Simulation summary

According to PBEsol, the point defect Mn_Nb in NbAu₂ in P6/mmm (1 in 9) (remark: doubtful) has a net spin moment of the cell of 3.926 μB. At the r²SCAN+D3(BJ) level, the point defect Ge_Ga in InGaSSe in C2/m (1 in 6) shows a net spin moment of the cell of 1 μB and a largest spin moment on one atom of 0.189 μB. At the HSE06 level, the point defect Ga_Ti in Cr₂TiO₄ in C2/c (1 in 4) (remark: doubtful) shows a net spin moment of the cell of 0.000 μB and a largest spin moment on one atom of 3.603 μB. At the PBEsol level, the neutral point defect Vac_Ga (site 3 of 3) in ordered Ga₀.₇₅Al₀.₂₅N in R3m (32-atom cell) shows a net spin moment of the cell of 3 μB and a largest spin moment on one atom of 0.536 μB. At the AM05+SOC level, the point defect Ni_Mg in antifluorite Mg₂Si (1 in 16) (remark: doubtful) shows a net spin moment of the cell of 0.270 μB, a largest spin moment on one atom of 0.086 μB and a largest orbital moment on one atom, in size of 0.005 μB. At the PBEsol level, the point defect Sn_Fe in LiFeW₂O₈ in C2/c (1 in 4) (remark: not the ground state) shows a net spin moment of the cell of 14 μB and a largest spin moment on one atom of 3.737 μB. At the r²SCAN+D3(BJ)-ATM level, the neutral point defect Vac_Cd in Rb₂MgCdF₆ in P4/mmm (40-atom cell) (remark: doubtful: the moment doesn't fit the electron count, so bands are partly filled on this k-mesh) shows a net spin moment of the cell of 1.333 μB and a largest spin moment on one atom of 0.239 μB. According to PBEsol+U, the point defect W_V in scheelite-type YVO₄ (1 in 4) has a net spin moment of the cell of 1 μB and a largest spin moment on one atom of 0.499 μB. According to HLE16, the point defect Nb_U in Cs₂UO₄ in I4/mmm (1 in 5) has a net spin moment of the cell of 0.999 μB and a largest spin moment on one atom of 0.217 μB. According to r²SCAN, the point defect W_Si (site 4 of 8) in 24R-SiC in R3m (4.17% W) has a net spin moment of the cell of 2 μB and a largest spin moment on one atom of 0.927 μB. At the PBEsol level, the point defect N_O (site 4 of 4) in ordered Sn₀.₇₅Ge₀.₂₅O₂ in Pmmm (1 in 16) shows a net spin moment of the cell of 1 μB and a largest spin moment on one atom of 0.560 μB. According to r²SCAN+D3(BJ)-ATM, Cd substituting for Ga in MgGaAlO4 in C2/m (1 in 6) has a net spin moment of the cell of 1 μB and a largest spin moment on one atom of 0.262 μB. At the HSE03 level, Cr substituting for Ta (site 1 of 2) in 6R-TaSe2 in R3m (1 in 8) (remark: doubtful: the k-mesh, or the interpolation on it, may be too coarse) shows a net spin moment of the cell of 4.708 μB. According to r²SCAN, Mn substituting for Ni in NiO in R-3m (1 in 14) has a net spin moment of the cell of 3 μB and a largest spin moment on one atom of 4.229 μB. According to r²SCAN+D3(BJ), the point defect P_S in Sn₃S₂Se₄ in P3̄m1 (12.5% P) has a net spin moment of the cell of 1 μB and a largest spin moment on one atom of 0.275 μB. According to r²SCAN+SOC, a vanadium substitutional on Te in alpha-TeO₂ in P4₁2₁2 (1 in 8) has a net spin moment of the cell of 0.998 μB, a largest spin moment on one atom of 0.905 μB and a largest orbital moment on one atom, in size of 0.003 μB.